PET-OMat-S (machine-learned potential) predicts that TaV₂MoO₆ (space group R3) (remark: doubtful: it relaxed to a cell whose proportions differ from the given one's by over 8%) has a mean atomic volume of 12.0 Å³ per atom.
PBEsol+DMFT gives RuCoNi₂Si₈ (space group R-3m) (at 9 GPa) a highest long-lived on-site d-electron moment in the paramagnetic (PM) phase of 0.047 Bohr magnetons, a largest unscreened (instantaneous) d-shell local moment of 1.325 Bohr magnetons and a quasiparticle mass renormalisation of 1.050.